Relaxed structures from a DFT study of these cases:
- N on O's site with added F near the interface of amorphous SiO2 on amorphous InGaZnO4
- N on O's site near the interface of amorphous SiO2 on amorphous InGaZnO4

They can include metastable forms and reference structures, such as a clean host or a free molecule. Learned potentials proposed many of the starting structures, and made any amorphous part.

A periodic cell (FGa20In20NO149Si35Zn20), relaxed in r2SCAN:
246
Lattice="11 0 0 0 11 0 0 0 26.3236" pbc="T T T"
O 6.887 4.577 0.005
O 4.767 10.329 0.019
Si 9.324 10.099 0.121
O 7.632 10 0.157
O 6.733 1.924 0.413
O 9.772 0.567 0.477
O 1.53 7.501 0.522
Zn 8.861 2.176 0.634
O 4.646 3.785 0.568
Zn 0.452 5.784 0.61
Ga 6.289 0.186 0.714
O 2.167 2.541 0.702
O 2.121 10.47 0.785
In 5.411 5.832 0.934
O 9.545 6.036 0.999
O 6.653 7.5 1.165
O 9.983 9.039 1.189
In 8.638 7.565 1.944
Ga 0.887 8.7 1.929
Zn 3.001 3.904 1.966
In 1.896 1.021 2.159
O 9.06 3.242 2.223
O 1.071 4.755 2.223
O 6.048 10.786 2.465
O 4.322 5.414 2.683
Zn 4.611 9.38 2.681
O 2.681 8.457 2.83
Ga 10.706 3.626 2.904
O 10.926 7.469 3.113
O 0.714 10.244 3.13
O 6.024 2.855 3.164
O 0.478 2.02 3.317
O 3.499 10.934 3.287
O 3.159 2.543 3.404
Zn 7.872 2.463 3.495
Zn 3.651 6.993 3.72
O 8.168 8.543 3.723
Ga 5.585 4.524 3.782
O 7.056 5.631 3.922
Zn 7.362 10.271 3.871
In 5.023 1.216 3.966
Zn 0.773 5.911 3.981
Ga 2.241 9.863 4.138
O 8.537 0.783 4.216
O 5.136 8.203 4.204
In 10.633 0.608 4.628
O 10.393 4.511 4.551
In 9.979 8.215 4.832
Zn 6.839 7.39 4.867
O 2.435 6.152 4.953
Ga 2.534 2.222 5.119
O 6.092 10.875 5.239
O 1.759 0.561 5.364
O 4.79 4.591 5.442
In 8.454 4.913 5.376
O 7.306 3.152 5.597
O 2.658 9.032 5.692
O 10.642 9.857 5.826
O 4.241 1.904 5.879
O 8.651 6.931 5.882
Zn 5.004 9.306 5.906
O 0.247 7.01 6.099
O 1.864 3.566 6.219
O 10.084 1.808 6.252
Ga 3.162 4.952 6.26
In 7.999 1.237 6.378
Zn 10.864 3.514 6.52
Ga 1.962 7.527 6.503
Ga 5.63 3.465 6.709
O 6.204 7.901 6.845
In 1.885 10.495 7.226
O 9.42 4.76 7.36
O 3.207 6.423 7.407
O 8.091 10.419 7.407
Ga 4.502 0.888 7.549
Ga 10.013 6.623 7.466
O 6.116 1.772 7.561
O 4.259 10.076 7.551
O 6.527 4.886 7.691
Zn 9.962 9.909 7.668
O 3.992 3.901 7.876
Ga 7.504 8.724 7.871
Zn 5.334 6.558 8.028
O 2.763 1.201 8.171
O 1.64 8.598 8.17
O 9.235 8.103 8.289
O 8.463 2.135 8.421
Ga 2.458 2.972 8.441
O 0.615 3.194 8.649
Ga 7.916 3.953 8.569
O 0.274 10.983 8.568
O 0.451 6.14 8.691
Zn 10.277 1.619 9.044
Ga 6.779 1.382 9.345
In 2.343 6.941 9.403
O 4.417 7.557 9.498
Ga 10.974 4.648 9.581
O 6.846 9 9.582
O 5.019 0.653 9.661
In 4.777 9.557 9.682
Zn 4.896 4.148 9.847
O 6.6 3.206 9.875
O 9.138 4.545 9.905
Zn 0.947 9.549 9.952
O 3.16 3.002 10.238
O 3.502 5.535 10.599
O 6.259 5.92 10.675
O 2.877 10.039 10.733
O 7.599 0.58 10.802
In 3.198 1.059 10.91
In 8.362 9.503 10.905
O 9.948 2.058 11.001
O 10.358 10.065 10.954
O 1.424 7.925 11.087
O 0.636 4.946 11.273
N 8.814 4.41 11.354
Ga 4.779 6.707 11.372
Ga 7.836 5.963 11.53
Zn 2.436 4.226 11.559
In 7.862 2.518 11.675
O 8.948 7.402 11.686
Ga 10.722 0.648 11.858
O 1.377 1.418 11.981
O 4.783 8.465 12.083
Zn 10.434 3.846 12.396
In 0.136 6.897 12.353
O 5.934 2.717 12.555
In 2.718 8.905 12.718
O 3.73 1.249 12.95
O 7.572 9.461 12.852
O 4.52 5.742 13.172
F 7.362 5.406 13.277
O 2.141 6.885 13.445
O 9.97 -0.001 13.466
O 2.458 4.174 13.49
O 5.989 0.183 13.642
Si 5.2 1.599 13.551
O 10.23 5.536 13.643
Ga 5.777 9.21 13.56
Zn 7.958 0.196 13.696
Zn 8.528 7.943 13.672
O 8.313 2.114 13.848
O 10.426 8.34 13.774
O 1.397 10.1 13.791
In 1.953 2.051 13.93
O 10.877 2.728 13.916
Si 3.058 5.646 13.949
In 5.766 4.258 14.169
Si 10.872 9.829 14.212
O 4.1 9.269 14.508
O 6.677 7.84 14.551
Si 9.544 2.56 14.837
O 5.028 2.469 14.885
Si 9.778 5.46 15.184
O 9.13 4.002 15.463
O 3.373 5.654 15.539
O 8.665 6.626 15.509
O 6.296 5.363 15.742
Si 7.021 6.767 15.739
O 10.387 9.989 15.766
O 2.071 2.021 15.917
O 9.812 1.544 16.064
O 0.064 5.669 16.131
Si 4.077 9.731 16.081
O 5.397 10.643 16.273
O 2.754 10.542 16.505
O 7.913 10.851 16.455
Si 9.527 0.052 16.627
Si 2.462 1.037 17.107
O 4.393 3.791 17.1
Si 3.573 5.161 17.076
O 4.257 8.493 17.089
Si 6.524 0.232 17.246
O 6.698 7.451 17.169
O 6.317 1.829 17.418
Si 0.573 5.554 17.646
O 2.08 4.967 17.697
Si 5.265 7.545 17.924
O 3.775 1.457 17.98
Si 4.957 2.558 17.954
O 4.428 6.17 18.018
O 1.26 0.99 18.191
O 9.906 10.859 18.174
O 0.583 7.06 18.256
O 10.554 4.635 18.513
O 6.468 10.561 18.723
Si 10.921 0.784 19.039
O 10.081 2.146 19.282
O 5.34 3.103 19.439
O 5.693 8.13 19.382
O 2.609 8.185 19.593
Si 1.165 7.452 19.699
Si 10.325 3.652 19.775
Si 5.863 9.664 19.92
O 0.282 0.099 20.449
O 3.114 4.048 20.438
O 4.343 10.041 20.364
O 0.164 8.463 20.468
O 1.361 6.101 20.555
O 0.641 3.597 20.698
Si 4.694 3.881 20.682
O 9.092 4.169 20.714
O 5.258 5.394 20.87
Si 3.333 8.886 20.872
Si 1.777 4.645 21.09
Si 0.601 9.783 21.317
O 6.74 9.83 21.259
O 4.044 7.706 21.748
O 2.168 9.631 21.713
O 4.945 3.044 22.042
Si 5.015 6.451 22.071
Si 8.81 4 22.298
O 6.487 6.996 22.414
O 7.526 3.064 22.54
O 1.926 4.787 22.686
O 10.807 9.869 22.699
Si 6.746 10.395 22.797
O 6.061 0.86 22.889
O 8.902 8.071 22.872
Si 6.095 2.459 23.008
O 10.144 3.447 23.018
O 8.531 5.439 23.059
O 8.321 10.637 23.139
Si 7.845 6.92 23.242
O 4.383 5.611 23.337
Si 9.436 9.513 23.429
O 6.076 9.377 23.836
Si 2.933 5.096 23.896
O 5.774 2.918 24.53
Si 10.571 3.452 24.587
O 2.372 6.364 24.747
O 0.747 2.368 24.802
O 2.981 3.717 24.761
O 7.56 6.955 24.848
O 9.735 9.463 25.008
O 3.004 0.949 25.096
O 2.834 9.101 25.07
O 10.911 4.943 25.181
O 9.144 3.179 25.35
Si 2.258 2.393 25.408
In 8.709 5.289 25.631
Si 2.745 7.601 25.727
In 6.179 8.487 25.654
Si 3.163 10.502 25.871
Si 5.955 3.24 26.103
O 4.297 7.319 26.225

A periodic cell (FGa20In20NO149Si35Zn20), relaxed in r2SCAN:
246
Lattice="11 0 0 0 11 0 0 0 26.3236" pbc="T T T"
O 4.774 10.297 0.04
Si 9.332 10.078 0.114
O 7.639 9.975 0.171
O 9.784 0.549 0.449
O 6.739 1.896 0.403
O 1.551 7.481 0.515
Zn 8.851 2.143 0.613
O 4.659 3.754 0.587
Zn 0.462 5.78 0.59
Ga 6.295 0.161 0.725
O 2.176 2.502 0.728
O 2.128 10.438 0.803
In 5.417 5.805 0.937
O 9.555 6.018 0.991
O 6.655 7.476 1.153
O 10.008 9.031 1.182
In 8.646 7.561 1.909
Ga 0.919 8.701 1.913
Zn 3.006 3.879 1.976
In 1.909 0.997 2.192
O 9.052 3.218 2.192
O 1.078 4.727 2.19
O 6.062 10.778 2.482
O 4.303 5.404 2.677
Zn 4.627 9.368 2.689
O 2.713 8.445 2.828
Ga 10.705 3.599 2.851
O 6.013 2.829 3.149
O 10.961 7.459 3.088
O 0.743 10.237 3.132
O 0.468 2.005 3.331
O 3.521 10.919 3.32
O 3.156 2.527 3.435
Zn 7.869 2.468 3.487
Zn 3.67 6.987 3.747
O 8.177 8.544 3.674
Ga 5.559 4.495 3.769
O 7.018 5.617 3.879
Zn 0.803 5.894 3.921
Zn 7.411 10.278 3.85
In 5.038 1.202 4
Ga 2.256 9.835 4.148
O 8.572 0.804 4.228
O 5.147 8.211 4.232
O 10.375 4.511 4.476
In 10.654 0.586 4.654
Zn 6.845 7.396 4.849
In 9.972 8.163 4.802
O 2.43 6.127 4.947
Ga 2.557 2.2 5.16
In 8.41 4.917 5.33
O 6.169 10.885 5.262
O 1.767 0.543 5.391
O 4.773 4.558 5.431
O 7.298 3.12 5.562
O 2.674 8.997 5.694
O 8.599 6.933 5.825
O 10.603 9.82 5.774
O 4.256 1.881 5.92
Zn 5.042 9.325 5.942
O 0.229 6.977 6.094
O 1.86 3.555 6.241
O 10.124 1.811 6.319
Zn 10.871 3.607 6.303
Ga 3.166 4.948 6.276
In 7.935 1.194 6.355
Ga 1.941 7.504 6.506
Ga 5.629 3.461 6.71
O 6.204 7.928 6.886
O 9.464 4.724 7.199
In 1.994 10.462 7.247
O 3.21 6.425 7.403
Ga 10.034 6.553 7.486
O 8.149 10.432 7.461
O 6.133 1.789 7.59
O 6.535 4.881 7.647
Zn 10.022 9.787 7.642
O 4.245 10.118 7.564
Ga 4.5 0.938 7.668
O 3.983 3.908 7.891
Ga 7.518 8.738 7.9
Zn 5.331 6.572 8.057
O 2.741 1.246 8.228
O 1.606 8.57 8.155
O 9.235 8.049 8.259
Zn 10.364 1.63 8.372
O 8.48 2.186 8.419
Ga 2.413 3.028 8.479
O 0.319 10.947 8.461
Ga 7.93 3.994 8.557
O 0.574 3.204 8.75
O 0.467 6.064 8.696
Ga 6.83 1.423 9.372
In 2.304 6.956 9.41
O 4.384 7.584 9.499
Ga 10.799 4.64 9.638
O 6.859 9.017 9.612
O 5.029 0.68 9.671
O 8.97 5.029 9.692
In 4.788 9.572 9.737
O 6.623 3.235 9.918
Zn 4.888 4.162 9.889
Zn 0.913 9.628 9.982
O 3.16 3.058 10.264
O 3.425 5.579 10.649
O 6.222 5.921 10.579
O 2.856 10.081 10.72
O 10.296 10.3 10.838
O 7.583 0.621 10.855
In 3.12 1.104 10.901
In 8.36 9.573 10.945
Ga 7.993 5.931 11.02
O 1.374 7.995 11.076
O 9.736 2.438 11.241
O 0.453 4.965 11.336
Ga 4.772 6.702 11.368
Zn 2.283 4.248 11.536
O 8.939 7.404 11.593
Ga 10.564 0.898 11.761
In 7.686 2.535 11.817
O 1.272 1.568 11.899
O 4.765 8.476 12.055
N 8.299 4.527 12.247
In 0.141 6.924 12.358
O 5.733 2.675 12.604
Zn 10.235 3.939 12.558
In 2.698 8.955 12.711
O 7.578 9.474 12.896
O 3.587 1.137 12.976
O 4.543 5.71 13.177
O 9.921 0.091 13.377
O 2.167 6.908 13.41
O 2.429 4.186 13.471
F 7.561 5.015 13.475
Ga 5.765 9.174 13.539
O 5.913 0.139 13.611
Si 5.05 1.509 13.578
Zn 8.505 7.862 13.569
O 10.375 8.428 13.661
O 1.361 10.175 13.736
Zn 7.908 0.2 13.789
O 10.298 5.641 13.755
In 1.83 2.055 13.916
Si 3.054 5.648 13.918
O 10.791 2.739 14.015
O 8.179 2.098 14.068
Si 10.818 9.917 14.109
In 5.62 4.146 14.273
O 6.641 7.701 14.406
O 4.088 9.223 14.511
O 4.886 2.344 14.938
Si 9.473 2.579 14.956
Si 9.782 5.508 15.265
O 3.368 5.634 15.518
O 8.642 6.664 15.537
O 9.14 4.052 15.561
O 6.316 5.32 15.721
Si 6.992 6.749 15.69
O 10.351 10.047 15.676
O 2.016 2.062 15.909
Si 4.046 9.73 16.07
O 9.782 1.575 16.188
O 0.054 5.731 16.215
O 5.398 10.596 16.273
O 2.739 10.586 16.437
O 7.903 10.826 16.462
Si 9.519 0.044 16.633
Si 2.435 1.063 17.074
O 4.412 3.801 17.075
Si 3.562 5.157 17.063
O 6.604 7.509 17.062
O 4.157 8.519 17.125
Si 6.512 0.214 17.243
O 6.302 1.814 17.393
O 2.087 4.952 17.71
Si 0.577 5.536 17.708
Si 4.948 2.554 17.931
Si 5.213 7.568 17.894
O 3.752 1.472 17.951
O 4.416 6.173 17.992
O 1.257 0.972 18.18
O 9.93 10.782 18.165
O 0.578 7.025 18.351
O 10.574 4.575 18.544
O 6.453 10.57 18.732
Si 10.928 0.728 19.032
O 10.074 2.078 19.302
O 5.694 8.125 19.347
O 5.338 3.095 19.416
O 2.612 8.141 19.66
Si 10.33 3.584 19.793
Si 1.173 7.404 19.786
Si 5.859 9.649 19.916
O 0.312 0.042 20.435
O 3.111 3.991 20.441
O 4.343 10.017 20.38
O 1.371 6.043 20.624
O 0.177 8.409 20.566
O 0.644 3.527 20.72
Si 4.695 3.857 20.671
O 9.097 4.114 20.724
O 5.234 5.378 20.863
Si 3.344 8.867 20.917
Si 1.781 4.572 21.119
O 6.742 9.797 21.254
Si 0.62 9.761 21.355
O 4.072 7.696 21.791
O 2.186 9.619 21.762
O 4.968 3.021 22.027
Si 5.023 6.42 22.083
Si 8.823 3.964 22.31
O 6.505 6.947 22.413
O 7.538 3.035 22.57
O 1.945 4.691 22.714
O 10.811 9.888 22.726
Si 6.744 10.367 22.791
O 6.059 0.832 22.88
O 8.914 8.052 22.855
Si 6.1 2.43 23.01
O 10.162 3.412 23.022
O 8.559 5.412 23.06
O 8.316 10.613 23.139
Si 7.868 6.892 23.236
O 4.394 5.571 23.345
Si 9.436 9.493 23.426
O 6.074 9.35 23.831
Si 2.946 5.057 23.911
O 5.759 2.881 24.53
Si 10.587 3.429 24.591
O 2.375 6.345 24.728
O 0.761 2.346 24.821
O 2.996 3.698 24.808
O 7.584 6.938 24.842
O 9.72 9.421 25.006
O 3.015 0.923 25.117
O 2.845 9.082 25.073
O 10.922 4.923 25.177
O 9.155 3.161 25.346
Si 2.269 2.366 25.434
In 8.715 5.263 25.627
In 6.187 8.46 25.645
Si 2.759 7.575 25.714
Si 3.171 10.474 25.887
Si 5.955 3.213 26.1
O 4.311 7.283 26.202
O 6.885 4.555 26.307

A periodic cell (FGa20In20NO149Si35Zn20), relaxed in r2SCAN:
246
Lattice="11 0 0 0 11 0 0 0 26.3236" pbc="T T T"
O 6.88 4.57 0.033
O 4.743 10.317 0.026
Si 9.307 10.091 0.114
O 7.616 9.988 0.176
O 9.762 0.566 0.426
O 6.71 1.912 0.394
O 1.526 7.506 0.514
Zn 8.846 2.166 0.58
O 4.627 3.784 0.551
Zn 0.453 5.799 0.558
Ga 6.262 0.177 0.705
O 2.145 2.536 0.701
O 2.106 10.463 0.806
In 5.378 5.821 0.939
O 9.554 6.056 0.971
O 6.626 7.486 1.139
O 9.978 9.057 1.198
In 8.613 7.568 1.893
Ga 0.885 8.724 1.911
Zn 2.977 3.898 1.968
O 9.03 3.312 2.113
In 1.887 1.034 2.176
O 1.054 4.768 2.179
O 6.022 10.788 2.464
O 4.263 5.433 2.681
Zn 4.59 9.383 2.691
Ga 10.665 3.655 2.835
O 2.689 8.469 2.827
O 5.941 2.876 3.111
O 10.938 7.495 3.109
O 0.698 10.253 3.133
O 0.403 2.038 3.255
O 3.499 10.935 3.337
O 3.091 2.532 3.409
Zn 7.817 2.596 3.394
O 8.116 8.542 3.644
Ga 5.523 4.533 3.783
Zn 3.618 7.006 3.77
Zn 7.449 10.319 3.763
O 6.984 5.652 3.891
Zn 0.793 5.923 3.893
In 5.037 1.216 3.98
O 8.528 0.91 4.085
Ga 2.219 9.863 4.14
O 5.098 8.239 4.268
O 10.339 4.568 4.477
In 10.598 0.642 4.586
Zn 6.812 7.42 4.848
In 9.913 8.196 4.794
O 2.379 6.151 4.969
Ga 2.519 2.186 5.148
O 6.247 10.904 5.237
O 1.667 0.545 5.368
O 4.726 4.585 5.443
In 8.376 4.968 5.39
O 7.283 3.188 5.473
O 2.485 9.012 5.701
O 10.061 9.979 5.732
O 8.553 6.974 5.848
O 4.218 1.848 5.852
Zn 5.088 9.349 5.932
In 7.918 1.236 6.201
O 10.059 1.894 6.241
O 1.822 3.55 6.216
O 0.148 7.099 6.156
Zn 10.841 3.687 6.302
Ga 3.112 4.95 6.299
Ga 1.875 7.517 6.559
Ga 5.63 3.525 6.705
O 6.207 7.966 6.95
O 9.444 4.804 7.299
In 2.011 10.49 7.257
O 6.158 1.857 7.455
O 2.966 6.352 7.478
Ga 9.978 6.65 7.535
O 4.223 10.121 7.469
Ga 4.537 0.945 7.616
O 6.594 4.92 7.607
Zn 9.957 9.916 7.66
O 7.911 10.695 7.764
O 3.976 3.883 7.884
Ga 7.453 8.86 7.95
O 2.77 1.256 8.135
O 9.183 8.205 8.242
O 1.601 8.637 8.247
Zn 10.386 1.714 8.293
Zn 5.609 6.595 8.33
O 0.293 0.027 8.39
O 8.522 2.247 8.399
Ga 2.396 2.987 8.495
Ga 7.893 3.995 8.614
O 0.565 3.285 8.745
O 0.289 6.188 8.861
Ga 7.049 1.093 9.052
In 2.267 6.934 9.448
O 5.191 0.6 9.469
O 4.325 7.596 9.506
Ga 10.741 4.662 9.712
O 6.862 8.899 9.694
In 4.788 9.565 9.733
O 6.579 3.218 9.831
Zn 4.807 4.037 9.838
O 8.876 4.882 9.961
Zn 1.035 9.665 10.014
O 3.125 2.988 10.259
O 6.228 6.024 10.328
O 3.428 5.513 10.641
O 7.72 0.509 10.674
O 2.966 10.183 10.798
Ga 7.945 6.187 10.907
In 8.512 9.537 10.885
O 10.447 10.346 10.868
O 1.463 8.012 11.144
In 3.415 1.164 11.177
O 9.718 2.426 11.302
Ga 4.769 6.663 11.343
O 0.406 4.899 11.422
O 9.13 7.457 11.414
In 7.514 2.399 11.517
Zn 2.233 4.169 11.547
Ga 10.675 0.94 11.797
O 1.378 1.635 12.007
O 5.362 2.015 12.018
O 4.808 8.423 12.087
In 0.245 6.861 12.406
Zn 10.043 3.839 12.647
F 7.467 5.826 12.695
In 2.763 8.945 12.765
O 7.606 9.413 12.773
O 4.681 5.641 13.097
O 9.927 0.079 13.4
O 3.546 0.887 13.369
N 7.986 3.338 13.355
O 2.279 6.815 13.387
Si 5.08 1.429 13.531
O 2.525 4.132 13.471
Zn 8.493 7.774 13.465
Ga 5.824 9.159 13.551
O 6.044 0.109 13.739
Zn 7.983 0.143 13.722
O 10.109 5.587 13.697
O 10.352 8.362 13.653
O 1.34 10.079 13.758
Si 3.211 5.569 13.892
In 1.892 2.093 14.036
O 10.844 2.76 14.143
In 6.187 4.305 14.067
Si 10.802 9.851 14.116
O 8.237 2.145 14.3
O 4.139 9.192 14.54
O 5.224 2.581 14.615
O 6.773 7.868 14.559
Si 9.606 2.625 15.16
Si 9.819 5.529 15.293
O 3.494 5.642 15.485
O 8.738 6.694 15.646
O 6.397 5.434 15.696
O 10.332 9.991 15.684
O 9.233 4.08 15.754
Si 7.098 6.845 15.787
O 2.074 2.076 16.03
O 0.189 5.748 16.108
Si 4.087 9.713 16.093
O 9.852 1.523 16.291
O 5.407 10.621 16.306
O 2.777 10.565 16.481
O 7.933 10.81 16.513
Si 9.545 10.978 16.684
O 4.472 3.754 17.037
Si 3.672 5.141 17.015
O 4.228 8.499 17.143
Si 2.492 1.032 17.154
O 6.705 7.535 17.189
Si 6.536 0.207 17.273
O 6.348 1.81 17.413
Si 0.672 5.553 17.631
O 2.18 4.979 17.655
Si 5.27 7.558 17.943
O 3.818 1.451 18.012
Si 4.999 2.553 17.953
O 4.517 6.136 17.984
O 9.984 10.727 18.208
O 1.324 0.903 18.266
O 0.629 7.04 18.284
O 10.66 4.585 18.461
O 6.468 10.559 18.758
Si 10.953 0.718 19.063
O 10.116 2.096 19.241
O 5.379 3.134 19.424
O 5.684 8.122 19.415
O 2.628 8.168 19.635
Si 10.374 3.608 19.722
Si 1.188 7.43 19.734
Si 5.864 9.657 19.95
O 3.131 4.027 20.424
O 4.35 10.039 20.406
O 0.263 0.081 20.507
O 0.184 8.438 20.506
O 9.131 4.136 20.648
O 1.372 6.069 20.576
O 0.668 3.549 20.676
Si 4.71 3.885 20.672
O 5.25 5.403 20.878
Si 3.34 8.884 20.911
Si 1.791 4.605 21.086
O 6.753 9.824 21.28
Si 0.607 9.762 21.357
O 2.176 9.63 21.747
O 4.038 7.705 21.796
O 4.962 3.039 22.026
Si 5.008 6.446 22.09
Si 8.83 3.993 22.234
O 6.476 7 22.428
O 7.544 3.059 22.489
O 1.936 4.739 22.683
O 10.823 9.836 22.745
Si 6.758 10.401 22.811
O 6.08 0.868 22.902
O 8.894 8.066 22.851
Si 6.119 2.469 22.993
O 10.158 3.445 22.974
O 8.542 5.435 22.976
Si 7.854 6.898 23.217
O 8.335 10.634 23.154
O 4.38 5.595 23.351
Si 9.432 9.491 23.437
O 6.075 9.393 23.85
Si 2.926 5.079 23.897
O 5.803 2.951 24.511
Si 10.558 3.448 24.548
O 2.349 6.354 24.734
O 0.731 2.365 24.791
O 2.971 3.707 24.771
O 7.576 6.921 24.827
O 9.7 9.409 25.02
O 2.98 0.939 25.105
O 2.81 9.101 25.069
O 10.89 4.935 25.156
O 9.119 3.171 25.291
Si 2.237 2.386 25.409
In 8.696 5.265 25.635
In 6.174 8.461 25.636
Si 2.733 7.595 25.71
Si 3.141 10.495 25.88
Si 5.944 3.243 26.094
O 4.285 7.304 26.195

A periodic cell (FGa20In20NO149Si35Zn20), relaxed in r2SCAN:
246
Lattice="11 0 0 0 11 0 0 0 26.3236" pbc="T T T"
O 4.777 10.293 0.035
Si 9.327 10.083 0.128
O 7.636 9.974 0.192
O 6.745 1.892 0.405
O 9.784 0.551 0.465
O 1.552 7.482 0.511
Zn 8.852 2.147 0.622
O 4.671 3.743 0.584
Zn 0.459 5.785 0.6
Ga 6.289 0.161 0.732
O 2.179 2.513 0.741
O 2.128 10.446 0.807
In 5.41 5.795 0.916
O 9.55 6.018 0.995
O 6.649 7.464 1.145
O 10.004 9.03 1.19
In 8.633 7.561 1.905
Ga 0.913 8.706 1.911
Zn 2.99 3.89 1.989
In 1.889 1.006 2.196
O 9.027 3.235 2.195
O 1.054 4.733 2.206
O 6.042 10.781 2.489
O 4.289 5.411 2.661
Zn 4.608 9.375 2.704
O 2.703 8.455 2.829
Ga 10.675 3.614 2.867
O 5.987 2.838 3.147
O 10.95 7.467 3.087
O 0.728 10.245 3.128
O 0.437 2.015 3.325
O 3.503 10.929 3.325
O 3.126 2.539 3.443
Zn 7.845 2.483 3.488
Zn 3.653 6.989 3.742
O 8.151 8.543 3.671
Ga 5.537 4.506 3.765
O 6.995 5.627 3.898
Zn 0.778 5.901 3.928
Zn 7.388 10.28 3.859
In 5.021 1.208 4.002
O 8.546 0.81 4.223
Ga 2.236 9.846 4.15
O 5.128 8.215 4.254
O 10.339 4.523 4.5
In 10.628 0.6 4.65
In 9.946 8.176 4.788
O 2.411 6.134 4.935
Zn 6.819 7.404 4.868
Ga 2.534 2.215 5.168
O 6.148 10.885 5.273
O 1.738 0.558 5.386
O 4.74 4.569 5.423
In 8.368 4.933 5.369
O 7.278 3.124 5.545
O 2.653 9.005 5.695
O 8.575 6.955 5.843
O 10.581 9.83 5.764
O 4.239 1.895 5.906
Zn 5.011 9.317 5.966
O 0.186 6.981 6.079
In 7.906 1.21 6.348
O 10.092 1.84 6.308
O 1.839 3.563 6.272
Zn 10.841 3.638 6.319
Ga 3.146 4.979 6.287
Ga 1.891 7.519 6.496
Ga 5.614 3.487 6.697
O 6.187 7.946 6.944
In 1.968 10.478 7.244
O 9.427 4.756 7.255
O 3.059 6.411 7.433
Ga 9.985 6.602 7.479
O 8.162 10.473 7.462
Ga 4.47 0.969 7.649
O 6.112 1.813 7.581
O 6.567 4.901 7.589
Zn 10.03 9.786 7.638
O 4.219 10.148 7.566
O 3.97 3.9 7.876
Ga 7.497 8.81 7.907
O 1.518 8.606 8.132
O 2.706 1.268 8.18
Zn 10.329 1.64 8.339
Zn 5.537 6.617 8.292
O 9.194 8.087 8.282
O 8.461 2.22 8.438
Ga 2.351 3.037 8.432
O 0.291 10.977 8.467
Ga 7.923 4.025 8.555
O 0.355 6.121 8.733
O 0.514 3.233 8.751
Ga 6.781 1.491 9.375
In 2.223 6.989 9.384
O 4.269 7.68 9.488
Ga 10.737 4.67 9.65
O 6.829 9.092 9.621
O 4.996 0.732 9.664
In 4.74 9.637 9.739
Zn 4.795 4.133 9.79
O 8.9 4.951 9.845
O 6.572 3.314 9.883
Zn 0.89 9.702 10.005
O 3.094 3.06 10.226
O 6.167 6.123 10.284
O 3.416 5.583 10.555
O 2.81 10.151 10.734
O 7.622 0.716 10.817
In 8.332 9.695 10.923
O 10.279 10.402 10.875
In 3.133 1.158 10.967
Ga 7.833 5.932 11.04
O 1.34 8.044 11.069
O 0.485 4.998 11.307
Ga 4.707 6.768 11.272
O 9.71 2.576 11.47
Zn 2.321 4.285 11.517
O 8.925 7.273 11.655
In 7.656 2.612 11.815
Ga 10.544 0.966 11.858
O 1.254 1.662 11.954
O 4.748 8.529 12.026
O 5.6 2.409 12.296
In 0.129 6.936 12.346
N 7.299 4.674 12.409
Zn 10.617 3.873 12.662
In 2.682 8.999 12.721
O 7.568 9.506 12.852
O 3.545 0.989 13.061
O 4.495 5.772 13.054
F 8.491 4.837 13.27
O 9.876 0.096 13.426
O 2.165 6.945 13.391
Si 5.04 1.479 13.517
O 2.425 4.202 13.45
Zn 8.489 7.897 13.528
Ga 5.752 9.183 13.526
O 5.919 0.124 13.706
O 10.37 8.438 13.65
O 1.331 10.214 13.747
Zn 7.886 0.238 13.837
O 10.608 5.538 13.812
In 5.752 4.221 13.911
Si 3.053 5.677 13.888
In 1.892 2.015 13.995
O 8.186 2.166 14.079
O 10.847 2.643 14.131
Si 10.798 9.921 14.131
O 6.632 7.715 14.372
O 4.075 9.216 14.513
O 4.956 2.507 14.742
Si 9.478 2.582 15.012
Si 9.883 5.513 15.255
O 8.688 6.65 15.355
O 6.408 5.251 15.507
O 3.404 5.657 15.477
O 9.258 4.067 15.629
Si 7.032 6.694 15.589
O 10.356 10.035 15.704
O 2.084 2.023 15.978
Si 4.058 9.693 16.08
O 9.73 1.561 16.241
O 0.052 5.857 16.283
O 5.381 10.595 16.289
O 7.896 10.789 16.448
O 2.749 10.524 16.506
Si 9.507 0.02 16.66
O 4.391 3.755 17.038
Si 3.594 5.141 17.013
O 6.677 7.383 17.009
Si 2.468 1.01 17.141
O 4.235 8.457 17.093
Si 6.513 0.205 17.238
O 6.308 1.805 17.367
O 2.118 4.99 17.679
Si 0.609 5.567 17.742
Si 4.962 2.549 17.922
Si 5.296 7.505 17.854
O 3.788 1.438 18.004
O 4.489 6.117 17.956
O 1.273 0.922 18.228
O 9.919 10.764 18.192
O 0.592 7.034 18.424
O 10.629 4.563 18.555
O 6.493 10.566 18.727
Si 10.926 0.703 19.06
O 10.09 2.069 19.31
O 5.777 8.096 19.296
O 5.374 3.125 19.39
O 2.643 8.124 19.692
Si 10.362 3.573 19.8
Si 1.207 7.391 19.85
Si 5.911 9.614 19.892
O 3.134 3.965 20.43
O 4.395 9.985 20.35
O 0.289 0.023 20.473
O 0.224 8.391 20.648
O 0.67 3.501 20.733
Si 4.721 3.86 20.656
O 9.13 4.115 20.728
O 1.41 6.02 20.665
O 5.234 5.389 20.864
Si 3.384 8.872 20.929
Si 1.812 4.539 21.131
O 6.782 9.761 21.24
Si 0.658 9.765 21.4
O 4.109 7.71 21.816
O 2.24 9.659 21.762
O 5.004 3.021 22.008
Si 5.046 6.42 22.095
Si 8.851 3.968 22.314
O 6.535 6.936 22.413
O 7.565 3.042 22.577
O 1.984 4.645 22.725
O 6.097 0.824 22.837
O 10.871 9.882 22.785
Si 6.785 10.359 22.767
O 8.946 8.054 22.859
Si 6.127 2.421 22.995
O 10.186 3.413 23.03
O 8.589 5.416 23.065
O 8.359 10.616 23.105
Si 7.897 6.896 23.238
O 4.418 5.571 23.358
Si 9.466 9.495 23.435
O 6.12 9.357 23.825
Si 2.967 5.056 23.92
O 5.766 2.849 24.52
Si 10.603 3.431 24.601
O 2.379 6.354 24.71
O 0.78 2.351 24.829
O 3.015 3.71 24.836
O 7.605 6.945 24.843
O 9.707 9.426 25.021
O 3.028 0.932 25.131
O 2.842 9.089 25.073
O 10.934 4.926 25.186
Si 2.284 2.375 25.448
O 9.171 3.158 25.353
In 8.723 5.261 25.625
In 6.195 8.461 25.64
Si 2.758 7.578 25.706
Si 3.172 10.478 25.892
Si 5.961 3.204 26.086
O 4.311 7.283 26.189
O 6.884 4.552 26.275
